[HSE06] α-Al2O3 (R-3c), interstitial Fe, net spin 2 μB at charge +2 and 3 μB at charge +1, in a metastable form at charge +2 (remark: a lower electronic state was found; such values missed their lab check): PL FWHM (0 K, electron capture, initial charge +2) = 0.85 eV, 0 K emission peak width (FWHM) for capture of a VBM hole by the +1 charge state = 0.80 eV
[r²SCAN] Ge:V (Fd-3m, [V] = 6.8×10²⁰ cm⁻³, 1.56% of Ge sites), periodic neutral impurities, r2SCAN lattice of the undoped host, spin-orbit coupling neglected, conduction band minimum taken at the L point (remark: not checked against measurements): E_F depth below E_V (undoped host in the RBA, same hole density p) = 0.328 eV, N(E_F) of the undoped host with rigid bands at the same hole concentration = 3.4e+21 per eV per cm³
[PBEsol] Ru (Fm-3m), in uniaxial strain normal to (110), lateral lattice held: true stress σ at a tensile strain of 1.2% = 7.37 GPa, true stress σ at a tensile strain of 3% = 17.0 GPa
[dielectric-dependent r2SCAN hybrid on r2SCAN geometries] Si (Fd-3m, No. 227), iridium replacing silicon at the Shockley partial of 90° character, Burgers vector 1/6⟨112⟩, line along ⟨110⟩, glide plane (111), core structure: glide set, with the single-period reconstruction, one defect per 15.4 Å of line (remark: the same calculation in r2SCAN missed its lab check): binding energy to the dislocation (positive = attractive) for a mid-gap Fermi level, charge state -1 at the core and +1 in the bulk = 1.16 eV
[r2SCAN+rVV10] a shorted capacitor of polar (Pca21) Hf0.5Zr0.5O2 (001) between RuAl(110) electrodes, 8 cation planes thick, ordered alloy, CsCl-type RuAl strained to fit the film, abrupt single-domain model, polarization counted from cubic fluorite, with 1/2 N added for each outermost cation at its top interface, polarized away from the top interface, at the interface that the polarization points away from (remark: not checked against measurements): number of contacts per unit area between film Hf and electrode Al atoms = 5.0 per nm², minimum d(Hf–Al) across the interface (film Hf, electrode Al) = 3.05 Å, average Hf(film)–Al(electrode) contact distance = 3.20 Å, number of contacts per unit area between film Zr and electrode Ru atoms = 5.0 per nm², minimum d(Zr–Ru) across the interface (film Zr, electrode Ru) = 3.10 Å, average Zr(film)–Ru(electrode) contact distance = 3.32 Å
[HSE06 on r2SCAN geometries] a-GaZnO (Ga:Zn = 1:2), Zn atom (bonded to 4 O; 3.58 Å from the defect) at an O vacancy (charge +2; the missing O was bonded to 1 Ga and 3 Zn; nearest metals Zn at 2.3 Å, Zn at 2.8 Å, Zn at 3.3 Å, Zn at 3.3 Å and Zn at 3.6 Å) (remark: such values missed their lab check; a learned potential made the glass; includes a lasting rearrangement of the glass): electric quadrupole interaction constant C_Q(⁶⁷Zn) = 37.4 MHz
[LAK with a full core hole on r2SCAN geometries] a-GaZnO (Ga:Zn = 1:1), O atom (neighbours Zn at 1.89 Å (which has 4 O), Zn at 1.91 Å (4 O), Zn at 2.01 Å (4 O), Zn at 2.03 Å (4 O)), defect-free, melt-quenched sample 3, broadened by 1 eV, energy scale aligned to the experimental peak of ZnO (remark: not checked against measurements; a learned potential made the glass): X-ray absorption cross-section σ at O K-edge peak 1 of 2 = 0.71 Mb, peak absorption cross section at the oxygen K edge (2nd peak out of 2) = 1.08 Mb
[transition-state theory with Eckart tunneling on PW6B95-D3(BJ)//ωB97X-D3(BJ)] gas-phase reaction of Sc(N(CH3)2)3 with SiH4 to form Sc(N(CH3)2)2(SiH3) and HN(CH3)2 (remark: not checked against measurements): decadic logarithm of the reaction rate constant in cm³ per molecule per second at 100 °C in the high-pressure limit = -19.5, decadic logarithm of the reaction rate constant in cm³ per molecule per second at 200 °C in the high-pressure limit = -17.5, decadic logarithm of the reaction rate constant in cm³ per molecule per second at 300 °C in the high-pressure limit = -16.5, decadic logarithm of the reaction rate constant in cm³ per molecule per second at 400 °C in the high-pressure limit = -15.8
[LAK on r2SCAN geometries] amorphous indium gallium zinc oxide with an atomic ratio of In:Ga:Zn = 5:1:6, Zn atom (bonded to 4 O at 1.91 to 2.03 Å), non-defective cell, melt-quench realization 6 (remark: such values missed their lab check; a learned potential made the glass): electric quadrupole interaction constant C_Q(⁶⁷Zn) = 30.7 MHz
[LAK on r2SCAN geometries] amorphous In-Ga-Zn oxide (In:Ga:Zn = 1:4:1), Ga atom (bonded to 4 O; 3.77 Å from the defect) at an O vacancy (charge 0; the missing O was bonded to 1 Ga and 2 Zn; nearest metals Zn at 1.5 Å, Ga at 1.7 Å, Zn at 1.9 Å, Ga at 3.2 Å and In at 3.6 Å) (remark: such values missed their lab check; a learned potential made the glass; includes a lasting rearrangement of the glass; the sign means little, as η is near 1): nuclear quadrupole coupling constant C_Q of ⁷¹Ga = -24.2 MHz
[r²SCAN] TiAl (P4/mmm, No. 123), V_Ti–Br complex, Br with 4 Ti and 8 Al neighbors (remark: run without spin, though r2SCAN would give the crystal moments): Br LVM energy (lowest of 3 modes, fixed host) = 14 meV, intermediate ħω of the three localized Br modes in a rigid host lattice = 16 meV, ħω_max of the three Br modes (fixed host) = 16 meV
[LAK on r2SCAN geometries] a-InGaO (In:Ga = 3:1), In atom (bonded to 6 O; 3.61 Å from the defect) at interstitial H (charge -1; as H on metal; nearest metals In at 1.8 Å, In at 1.9 Å, Ga at 2.8 Å, In at 3.1 Å and In at 3.4 Å) (remark: such values missed their lab check, which had only other elements; a learned potential made the glass; usually not the lowest form at this charge): indium-115 quadrupolar coupling C_Q = -378 MHz
[DD-PBE0 on HSE06 geometries] c-In2O3, C_O-H_i associate, charge 0, spin 1/2, about C1 symmetry, nucleus: O with 4 In at 2.15 to 2.24 Å, 2.94 Å from the atom with the most spin (remark: this charge is never the stable one): ¹⁷O isotropic hyperfine coupling constant = -38.0 MHz, uniaxial hyperfine constant b of the oxygen-17 nucleus (A∥ = a + 2b) = -14.7 MHz, ¹⁷O NQCC = -1.27 MHz, Voronoi spin population of the atom = 0.088 electrons
[HISS] near-interface Si dangling bond backed by three Si, SiO2 on Si(001), 0.7 Å into the Si from interface 2, total charge +1, reaction: Si-H → bare Si + H in a nearby bond (remark: one path at one site in one model; the products have a lower arrangement; the same calculation in HSE06 missed its lab check): energy of the final state relative to the neutral passivated site alone and a hole at the valence-band edge of Si = 1.73 eV
[transition-state theory with Eckart tunneling on ωB97M-V//ωB97X-D3(BJ) (ωB97X-V for some structures)] protolytic elimination of HCl from W(CH3O)Cl5 + CH3OH to form W(CH3O)2Cl4 in the gas phase (remark: this method missed its lab check on rates; part of the path wasn't followed, so the barrier may be higher): decadic logarithm of the reaction rate constant in cm³ per molecule per second at 100 °C in the high-pressure limit = -23.6, decadic logarithm of the reaction rate constant in cm³ per molecule per second at 200 °C in the high-pressure limit = -21.8, decadic logarithm of the reaction rate constant in cm³ per molecule per second at 300 °C in the high-pressure limit = -20.6, decadic logarithm of the reaction rate constant in cm³ per molecule per second at 400 °C in the high-pressure limit = -19.8
[HSE06] substitutional In on the Si site with added H near the HfO2/Si(001) interface, 3.0 Å below the upper HfO2/Si(001) interface (interface 1), in the Si (remark: one site in one model; its depth differs with its charge; not checked against measurements): energy of passivation with H2 molecules as the source or sink of atoms (E_F midway between the Si VBM and CBM, negative if exothermic) = -0.79 eV
[RPBE ΔSCF on r2SCAN+rVV10 geometries] clean W(110) surface, surface W atom (bonded to 10 W, and to F of the adsorbate; level with the adsorbate-free surface's top heavy atom; one of 5 alike) beside reacted SF4 (split into S (on W) and 4 × F (on W)), at a coverage of 0.88/nm² (remark: its lab check passed, but had no case like this; other products may be lower): W 4f7/2 core-level binding energy (CLBE, Fermi-level reference, aligned to one measured peak) = 31.35 eV, binding energy offset of the tungsten 4f7/2 photoemission peak from the substrate's own peak = -0.04 eV
[DD-PBE0 on HSE06 geometries] wurtzite AlN (P63mc), Mg on Al's site next to Sc on Al's site, charge 0, spin 1/2, about Cs symmetry, nucleus: Sc with 4 N at 2.04 to 2.05 Å, part of the defect, 4.98 Å from the atom with the most spin: Voronoi spin population of the atom = 0.006 electrons
[rev-vdW-DF2] F adsorbate on a stepped Mo(321) slab, weakest-bound of 6 F_ads per cell (10.8 nm⁻²), lowest-energy site, the rest coadsorbed: ν_min(F) (lowest of 3 modes, fixed host) = 156 cm-1, middle of the three vibrational frequencies of F (host atoms fixed) = 252 cm-1, vibrational wavenumber of F in the frozen host (highest of its three modes) = 383 cm-1
[r2SCAN with HSE06 band edges] MgZnO2 (Pmc21), interstitial P, an ordered alloy (remark: a lower state may be missing; such peaks were too low in GaN): luminescence band maximum for radiative capture of a hole by the defect with charge +1 = 1.21 eV
[r2SCAN-D4/SMD//B3LYP-D4] OH⁻-induced Si–H bond rupture in Si(SiH3)3-H (a molecular model of silicon) in aqueous media, 2 extra explicit H2O, [etchant] = 1 M, associative pathway (remark: this method missed its lab check; the change with temperature is unreliable): log10 of the per-bond transition state theory rate in s⁻¹ at 80 °C in 1 M etchant = 2.7
[PBE0-D3(BJ)/SMD//B3LYP-D4 with no outer waters] aqueous conversion of [TaO(C2H3O2)2(OH)2(H2O)]⁻ (distorted octahedral, singlet, ligand bound by 2 carboxyl O) to [Ta(C2H3O2)2(OH)4]⁻ (octahedral, singlet, ligand bound by 2 carboxyl O), balanced by liquid water; ligand, in any protonation state: acetate (remark: not checked against measurements): ΔG° at 25 °C = 1.1 kJ/mol
[LC-ωPBE-D3(BJ)/SMD//B3LYP-D4 with no outer waters] aqueous conversion of [Ti(C3H2O4)2(OH)(H2O)]⁻ (octahedral, singlet, ligand bound by 4 carboxyl O) to [TiO(C3H2O4)(C3H3O4)]⁻ (square pyramidal, singlet, ligand bound by 4 carboxyl O, protonated at carboxyl O), balanced by liquid water; ligand, in any protonation state: malonate (remark: not checked against measurements): ΔG° at 25 °C = 10.9 kJ/mol
[r2SCAN+rVV10] wurtzite Al0.75Sc0.25N with Si on 4.17% of the cation sites and C on 4.17% of the anion sites, zero external stress, single Al34Sc12Si2C2N46 SQS cell, lowest-lying free (unconstrained) switching path found, 48-f.u. cell: volume per cation at the transition state = 22.73 Å^3, c/a ratio in the transition-state geometry = 1.535, theoretical band gap (at the transition state) = 3.07 eV
[PBEsol] supported Nb_3 cluster on a single layer of WS2, putative global minimum, unreacted with the surface (remark: the same calculation in r2SCAN+rVV10 missed its lab check; a cluster changed between flat and heaped in this method): excess energy per atom relative to the bulk metal = 2.92 eV
[HSE06 on r2SCAN+rVV10 geometries] HfS2 (P-3m1) with P on 5.56% of the S sites (1.7×10²¹ cm⁻³), layered bulk, neutral dopants in a periodic supercell, undoped r2SCAN+rVV10 lattice parameters, without SOC (remark: not checked against measurements; the valence band edge is ill-defined): doping-induced energy shift of the lowest VBM sublevel, minority spin = -0.281 eV, share of the valence-band-edge spectral weight in its lowest-energy split component (minority spin) = 24 %, shift of the second-lowest minority-spin VBM-derived level upon doping = -0.114 eV, spectral weight of the next-to-lowest minority-spin level formed by the splitting of the top of the valence band = 35 %, doping shift of the third-lowest component of the split valence band edge, minority spin = 1.048 eV, spectral weight of the third-lowest level into which the valence band edge splits, minority spin = 36 %
[r²SCAN] monoclinic HfO2, Nb_Hf-H_i associate, charge -1, C1 symmetry, local vibrational mode: the highest of 3, mainly a stretch of Nb-H: KE(defect H)/KE(mode) = 0.98
[LAK on r2SCAN geometries] a-InGaO (In:Ga = 1:5), Ga atom (bonded to 6 O; to 5 O without the defect; 2.26 Å from the defect) at interstitial H (charge -1; as a hydroxyl; nearest metals Ga at 2.2 Å, Ga at 2.3 Å, Ga at 2.3 Å, Ga at 2.6 Å and Ga at 2.7 Å) (remark: such values missed their lab check; a learned potential made the glass; metals trap two of the electrons, and in HSE06 such forms are almost never as stable as charge +1; includes a lasting rearrangement of the glass): nuclear quadrupole coupling constant C_Q of ⁷¹Ga = 17.9 MHz
[DD-PBE0] an O vacancy in amorphous In-Nb oxide (In:Nb = 5:1) (remark: a learned potential made the glass; not checked against measurements; single trapped electrons weren't searched, and may be lower in hybrids; at some sites another trap is over 1 eV lower): site-to-site standard deviation of the ε(+2/0) charge-transition level, both charge states at the same site = 0.30 eV
[rev-vdW-DF2] hydroxylated α-cristobalite SiO2(101) (single silanols, 4.9 OH/nm²), band of the O-H stretch of weakly hydrogen-bonded OH bonded to Si (one mode per cell) at the reacting site before the step O-MoCl4* + SiH4 → O-MoHCl3* + SiH3Cl (earlier: MoCl5 binds at O-H and loses Cl as HCl), cell area 1.6 nm² (remark: such values missed their lab check in r2SCAN+rVV10): harmonic frequency = 3529 cm-1
[harmonic transition-state theory on rev-vdW-DF2] the reaction AlH2(Cp)* → AlH2* + (Cp)* on Al/Ru-terminated RuAl(110) (remark: this method missed its lab check on barriers; only an estimate, as no saddle converged; further bonds break past the saddle): base-10 logarithm of the per-site reverse rate constant in s⁻¹ at 300 °C and unit coverages = 8.8, log10 of the reactive uptake coefficient per gas-surface collision at T = 300 °C = 0.0
[rev-vdW-DF2] GaN(10-10)-supported Re_6 cluster (bare support), adsorption only, no surface reaction (remark: the same calculation in r2SCAN+rVV10 missed its lab check; a larger cell may hold a lower, longer shape; rests on an intact structure that is metastable against reacting with the surface; the flat form isn't level): energy difference between heaped or upright and flat-lying structures (former minus latter) = 0.37 eV